First-principles data

HSE06-D3(BJ)//r2SCAN+rVV10 predicts that a neutral Ga atom on Ge's site in clean strained Ge(001)-(2×1), ε$_∥$ = −3.0% (lateral cell area of 1.20 nm²) (remark: r2SCAN+rVV10 missed its lab check) has an energy of the atom in the outermost layer relative to the ninth layer of -0.43 eV, a segregation energy from the ninth to the second atomic layer, negative if favourable of 0.00 eV, an E(layer 3, between dimer rows) − E(layer 9) of -0.14 eV, a layer-9-to-layer-3 segregation energy, beneath-dimer-row position, negative values favour segregation of -0.03 eV, a segregation energy from the ninth to the fourth atomic layer (between the dimer rows), negative if favourable of -0.07 eV and a ΔE$_{seg}$ (L9 → L4, sub-dimer-row site), <0 favourable of 0.04 eV.
r2SCAN+rVV10 predicts that a neutral S atom on Si's site in clean silicon (001) surface with a 2×1 reconstruction (lateral cell area of 2.36 nm²) (remark: this method missed its lab check; the reference's carrier lies at the surface, so it depends on that one's depth) has an energy of the atom in the outermost layer relative to the ninth layer of -3.10 eV and a segregation energy from the ninth to the second atomic layer, negative if favourable of -1.21 eV.
rev-vdW-DF2//r2SCAN+rVV10 predicts that a neutral Ga atom on Si's site in clean strained Si(001)-(2×1), ε$_∥$ = −3.0% (lateral cell area of 2.22 nm²) (remark: r2SCAN+rVV10 missed its lab check; may include the trapping of the dopant's carrier) has an energy of the atom in the outermost layer relative to the ninth layer of -0.83 eV, a segregation energy from the ninth to the second atomic layer, negative if favourable of -0.31 eV, an E(layer 3, between dimer rows) − E(layer 9) of -0.25 eV, a layer-9-to-layer-3 segregation energy, beneath-dimer-row position, negative values favour segregation of -0.33 eV, a segregation energy from the ninth to the fourth atomic layer (between the dimer rows), negative if favourable of -0.16 eV and a ΔE$_{seg}$ (L9 → L4, sub-dimer-row site), <0 favourable of 0.00 eV.
rev-vdW-DF2//r2SCAN+rVV10 predicts that a neutral Pb atom on Si's site in clean strained Si(001)-(2×1), ε$_∥$ = +3.0% (lateral cell area of 2.51 nm²) (remark: r2SCAN+rVV10 missed its lab check) has an energy of the atom in the outermost layer relative to the ninth layer of -1.65 eV, a segregation energy from the ninth to the second atomic layer, negative if favourable of -0.52 eV, an E(layer 3, between dimer rows) − E(layer 9) of -0.48 eV, a layer-9-to-layer-3 segregation energy, beneath-dimer-row position, negative values favour segregation of -0.21 eV, a segregation energy from the ninth to the fourth atomic layer (between the dimer rows), negative if favourable of -0.33 eV and a ΔE$_{seg}$ (L9 → L4, sub-dimer-row site), <0 favourable of 0.09 eV.